DFT results

RaMoF6 (space group R-3m), -1% biaxial strain in the (11-20) plane / mBEEF / largest spin moment on one atom 1.732 μB
Cu₂NiSnO₄ (space group #10), moments aligned in the same direction / r2SCAN / largest spin moment on one atom 1.634 μB
Rb₂NaFeBr₆ (space group #71), magnetic ordering: UUD / PBEsol / largest spin moment on one atom 3.760 μB / energy relative to the parallel start -20.59 meV per Fe atom
CrGaF₆ (space group #148) / r2SCAN / largest spin moment on one atom 2.848 μB
Rb₃FeH₆ (space group #225) / PBEsol+SOC / largest spin moment on one atom 1.118 μB / largest orbital moment on one atom, in size 0.181 μB
orthorhombic CuGeO3 (space group Pmma), +3% shear strain between [001] and [100] / OFR2 / largest spin moment on one atom 0.649 μB
CaMn2O5 (space group Pmmn), on the lattice of CaV2O5 / HSE06 / largest spin moment on one atom 2.845 μB
Ge₂Cu₃ZnO₆ (space group #99) / r²SCAN+rVV10 (remark: doubtful) / largest spin moment on one atom 0.263 μB
CsOsF6 (space group R-3m) / rSCAN / largest spin moment on one atom 1.480 μB
HfTaV₂O₆ (space group #146), 20 GPa / HSE06 / largest spin moment on one atom 2.400 μB
CrSbF6 (space group R-3) / HSE03 / largest spin moment on one atom 2.870 μB
La₂NiPtO₆ (space group #12), moments aligned in the same direction / HSE06 / largest spin moment on one atom 1.680 μB
Li₂GdZn₉ (space group #12) / PBE+U / largest spin moment on one atom 6.970 μB
K2PdCu2Cl8 (space group C2/m) / PBEsol / largest spin moment on one atom 0.473 μB
ZnAg₂Mn₂O₆ (space group #148) / HSE12s / largest spin moment on one atom 3.190 μB
SO4 (space group C2/c) / r²SCAN+D3(BJ) / largest spin moment on one atom 0.422 μB